{"formula": "an O vacancy in amorphous InGaZnO4 (cooled at 270 K/ps)", "case": "168-atom sample no. 2, Fermi level at the conduction band minimum, against ½O2", "xc": "HISS", "remark": "a learned potential made the glass; not checked against measurements", "formation energy of the most favorable site in the 0 charge state [eV]": 2.95}